Simulation summary

The (103) face of SrZnBi2 (I4/mmm, #139) (Bi-terminated, with Zn beneath and, on the other side, Bi-terminated, with Bi and Zn beneath) was studied in r²SCAN+rVV10, where its mean surface energy equals 0.66 J/m² and its mean tensile surface stress averaged over directions equals 0.5 N/m.